Computed values

[r2SCAN] orthorhombic InSr3 in No. 71: total magnetic moment per atom = 0.33 μB/atom
[r2SCAN+rVV10] trigonal CaCl6NpRb in No. 163: total magnetic moment per atom = 0.44 μB/atom
[r2SCAN+rVV10] RbBiCuBr6 in P1: total magnetic moment per atom = 0.00 μB/atom
[r2SCAN+U] ilmenite-type MnO3Zn: total magnetic moment per atom = 0.60 μB/atom
[r2SCAN+U] triclinic CoNa3O3 in No. 2: total magnetic moment per atom = 0.00 μB/atom
[r2SCAN] MnC4N6 in P42/mnm: total magnetic moment per atom = 0.00 μB/atom
[r2SCAN] V6FeIr in Amm2: total magnetic moment per atom = 0.09 μB/atom
[r2SCAN+rVV10] monoclinic NiSe4 in No. 14: total magnetic moment per atom = 0.09 μB/atom